Pb4S3Te (Amm2) | PBEsol0 | calculated band gap E_g 1.5 eV